* AgZn$_2$GaO$_4$ (space group I$\bar{4}$2m): DFT (PBEsol) DOS near E$_F$ (about ±0.4 eV) 0.308 states/eV per atom
* Y$_8$GaSb$_3$Te$_4$ (space group R$\bar{3}$m), point defect Pb$_{Sb}$, 1 in 6: vdW-DF3-opt2 DOS near E$_F$ (about ±0.4 eV) 0.318 states/eV per atom
* Ga2AlN2As (space group Imm2): mBEEF DOS near E$_F$ (about ±0.4 eV) 0.078 states/eV per atom
* Sc10Ge4N3 (space group I4/mmm), S substituting for N (site 1 of 2), 1 in 6: BEEF-vdW DOS near E$_F$ (about ±0.4 eV) 0.698 states/eV per atom
* ScGeSb (space group P4/nmm): TM (remark: doubtful) DOS near E$_F$ (about ±0.4 eV) 0.654 states/eV per atom
* Mg3Y3Au2Al (space group P31m), Ca substituting for Mg, 1 in 9: DFT (PBEsol) DOS near E$_F$ (about ±0.4 eV) 0.644 states/eV per atom
* ZrGa$_2$Al (space group I$\bar{4}$m2), point defect V$_{Zr}$[0], 36-atom cell: v2-sregTM DOS near E$_F$ (about ±0.4 eV) 0.339 states/eV per atom
* Ni6BSi2 (space group P31m): HSE12 DOS near E$_F$ (about ±0.4 eV) 0.262 states/eV per atom